tetragonal PbTiO3 (001) (space group P4mm) grown on SrO-terminated SrRuO3(001) and capped by SrO-terminated SrVO3(001), in short circuit, 17 cation planes thick, ending in TiO2, cubic perovskite SrRuO3 and cubic perovskite SrVO3 strained to fit the film, abrupt single-domain model, polarized away from the top interface, reached by spontaneous reversal from the opposite polarity, at the interface that the polarization points away from; r2SCAN+rVV10 (remark: not checked against measurements); distance from the film's outermost cations to the electrode's first plane 2.09 Å; buckling of the electrode's first plane 0.23 Å; Bader charge of the nearer half of the electrode 2.72 e/nm²; mean Bader charge of the film's outermost O -1.29 e; greatest height of the film's O beyond its outermost cations 0.26 Å
ferroelectric t-KNbO3(001) (P4mm) between (001)-oriented iron plates with no voltage across them, 17 cation planes thick, ending in KO, bcc Fe strained to fit the film, abrupt single-domain model, at the interface that the polarization points away from; r2SCAN+rVV10 (remark: not checked against measurements); distance from the film's outermost cations to the electrode's first plane 2.41 Å; buckling of the electrode's first plane 0.51 Å; Bader charge of the nearer half of the electrode 2.39 e/nm²; mean magnetic moment in the electrode's first plane 3.06 μB; mean Bader charge of the film's outermost O -1.23 e; greatest height of the film's O beyond its outermost cations 0.31 Å
shorted MFM stack of RuAl(110)/o-Hf0.5Zr0.5O2(001) (Pca21)/RuAl(110), 8 cation planes thick, ordered alloy, CsCl-type RuAl strained to fit the film, abrupt single-domain model, polarization counted from cubic fluorite, with 1/2 O added for each outermost cation at its top interface, polarized away from the top interface, at the interface that the polarization points toward; r2SCAN+rVV10 (remark: not checked against measurements; the film reconstructed here); distance from the film's outermost cations to the electrode's first plane 2.42 Å; buckling of the electrode's first plane 0.53 Å; Bader charge of the nearer half of the electrode 0.25 e/nm²; mean Bader charge of the film's outermost O -1.37 e; greatest height of the film's O beyond its outermost cations 0.93 Å
zero-bias MIM junction of FE HfO2(001) (Pca2_1) with W(110) on both sides, 8 cation planes thick, bcc W strained to fit the film, abrupt single-domain model, polarization counted from cubic fluorite, with 1/2 O added for each outermost cation at its top interface, polarized toward the top interface, at the interface that the polarization points toward; r2SCAN+rVV10 (remark: not checked against measurements); distance from the film's outermost cations to the electrode's first plane 2.68 Å; buckling of the electrode's first plane 0.44 Å; Bader charge of the nearer half of the electrode 3.44 e/nm²; mean Bader charge of the film's outermost O -1.25 e; greatest height of the film's O beyond its outermost cations 1.32 Å
zero-bias MIM junction of FE Hf0.5Zr0.5O2(111) (Pca2_1) with Ru(0001) on both sides, 6 cation planes thick, ordered alloy, hcp Ru strained to fit the film, abrupt single-domain model, polarization counted from cubic fluorite, with Sr in place of all the outermost cations and 1 O removed for each outermost cation at its top interface, polarized away from the top interface, polarity named as it started, at the interface that the polarization points toward; r2SCAN+rVV10 (remark: not checked against measurements; the film didn't stay uniform, so its phase and any polarization are only the starting ones); distance from the film's outermost cations to the electrode's first plane 2.84 Å; buckling of the electrode's first plane 0.16 Å; Bader charge of the nearer half of the electrode -0.53 e/nm²; mean Bader charge of the film's outermost O -1.27 e; greatest height of the film's O beyond its outermost cations 0.82 Å
MFM capacitor at 0 V (ferroelectric: Pca21 Hf0.5Zr0.5O2 (111), both electrodes: Pt (111)), 6 cation planes thick, ordered alloy, fcc Pt strained to fit the film, abrupt single-domain model, polarization counted from cubic fluorite, with Y in place of all the outermost cations and 1/2 O removed for each outermost cation at its top interface, polarized toward the top interface, at the interface that the polarization points away from; r2SCAN+rVV10 (remark: not checked against measurements; an electrode reconstructed); distance from the film's outermost cations to the electrode's first plane 3.03 Å; buckling of the electrode's first plane 0.15 Å; Bader charge of the nearer half of the electrode 0.51 e/nm²; mean Bader charge of the film's outermost O -1.21 e; greatest height of the film's O beyond its outermost cations 1.09 Å
a shorted capacitor of polar (Pca21) Hf0.5Zr0.5O2 (001) between O-ended IrO2(100) electrodes, 8 cation planes thick, ordered alloy, rutile IrO2 strained to fit the film, abrupt single-domain model, polarization counted from cubic fluorite, with 1/2 O removed and 1/2 F added for each outermost cation at its top interface, polarized toward the top interface, at the interface that the polarization points away from; r2SCAN+rVV10 (remark: not checked against measurements; an electrode reconstructed; the film became distorted at an interface; the film reconstructed here); distance from the film's outermost cations to the electrode's first plane 1.73 Å; buckling of the electrode's first plane 0.40 Å; Bader charge of the nearer half of the electrode -0.72 e/nm²; mean Bader charge of the film's outermost O -1.08 e; greatest height of the film's O beyond its outermost cations 1.51 Å
zero-bias MIM junction of FE Hf0.5Zr0.5O2(001) (Pca2_1) with Mo(110) on both sides, 8 cation planes thick, ordered alloy, bcc Mo strained to fit the film, abrupt single-domain model, polarization counted from cubic fluorite, with Zn in place of all the outermost cations and 1 O removed for each outermost cation at its top interface, polarized toward the top interface, at the interface that the polarization points toward; r2SCAN+rVV10 (remark: not checked against measurements; the film became distorted at an interface; the film reconstructed here); distance from the film's outermost cations to the electrode's first plane 2.24 Å; buckling of the electrode's first plane 0.39 Å; Bader charge of the nearer half of the electrode 2.05 e/nm²
a shorted capacitor of wurtzite Al0.67Sc0.33N (0001) on Pt(111) and under Nb-ended NbN(111), 8 cation planes thick, ordered alloy with zigzag chains of the rarer cation, fcc Pt and rock-salt NbN strained to fit the film, abrupt single-domain model, polarized toward the top interface, at the interface that the polarization points toward; r2SCAN+rVV10 (remark: not checked against measurements; the top electrode is strained by up to 5.0%); distance from the film's outermost cations to the electrode's first plane 2.27 Å; buckling of the electrode's first plane 0.29 Å; Bader charge of the nearer half of the electrode 1.39 e/nm²; mean Bader charge of the film's outermost N -2.23 e; greatest height of the film's N beyond its outermost cations -0.32 Å
short-circuited SrVO3(001)/wurtzite GaN(0001)/SrVO3(001) capacitor with VO2-terminated electrodes, 8 cation planes thick, cubic perovskite SrVO3 strained to fit the film, abrupt single-domain model, at the interface that the polarization points away from; r2SCAN+rVV10 (remark: not checked against measurements; an electrode reconstructed); distance from the film's outermost cations to the electrode's first plane 2.90 Å; buckling of the electrode's first plane 0.68 Å; Bader charge of the nearer half of the electrode 2.75 e/nm²; mean Bader charge of the film's outermost N -1.53 e; greatest height of the film's N beyond its outermost cations 0.86 Å
zero-bias MIM junction of FE ZrO2(001) (Pca2_1) with W(110) on both sides, 8 cation planes thick, bcc W strained to fit the film, abrupt single-domain model, polarization counted from cubic fluorite, with 1/2 O removed and 1/2 F added for each outermost cation at its top interface, polarized away from the top interface, at the interface that the polarization points away from; r2SCAN+rVV10 (remark: not checked against measurements); distance from the film's outermost cations to the electrode's first plane 2.98 Å; buckling of the electrode's first plane 0.31 Å; Bader charge of the nearer half of the electrode 1.46 e/nm²; mean Bader charge of the film's outermost F -0.79 e; mean Bader charge of the film's outermost O -1.28 e; greatest height of the film's F beyond its outermost cations 1.06 Å
short-circuited SrNbO3/KNbO3/SrNbO3 (001) capacitor with a tetragonal P4mm film and NbO2-terminated electrodes, 17 cation planes thick, ending in KO, cubic perovskite SrNbO3 strained to fit the film, started as one domain, polarity named as it started, at the interface that the polarization points away from; r2SCAN+rVV10 (remark: not checked against measurements; the film split into two opposed domains, so its polarization and field are only means); distance from the film's outermost cations to the electrode's first plane 2.20 Å; buckling of the electrode's first plane 0.25 Å; Bader charge of the nearer half of the electrode 2.54 e/nm²; mean Bader charge of the film's outermost O -1.20 e; greatest height of the film's O beyond its outermost cations 0.19 Å
tetragonal BaTiO3 (001) (space group P4mm) grown on SrO-terminated SrRuO3(001) and capped by SrO-terminated SrMoO3(001), in short circuit, 17 cation planes thick, ending in TiO2, cubic perovskite SrRuO3 and cubic perovskite SrMoO3 strained to fit the film, abrupt single-domain model, polarized away from the top interface, at the interface that the polarization points toward; r2SCAN+rVV10 (remark: not checked against measurements); distance from the film's outermost cations to the electrode's first plane 1.88 Å; buckling of the electrode's first plane 0.12 Å; Bader charge of the nearer half of the electrode 0.54 e/nm²; mean Bader charge of the film's outermost O -1.32 e; greatest height of the film's O beyond its outermost cations -0.09 Å
wurtzite Al0.67Sc0.33N(0001) film sandwiched between two Pd(001) electrodes under short-circuit boundary conditions, 8 cation planes thick, ordered alloy with zigzag chains of the rarer cation, fcc Pd strained to fit the film, abrupt single-domain model, at the interface that the polarization points away from; r2SCAN+rVV10 (remark: not checked against measurements; the electrode is strained by up to 6.7%; an electrode reconstructed); distance from the film's outermost cations to the electrode's first plane 2.42 Å; buckling of the electrode's first plane 0.57 Å; Bader charge of the nearer half of the electrode 0.86 e/nm²; mean Bader charge of the film's outermost N -1.86 e; greatest height of the film's N beyond its outermost cations 0.67 Å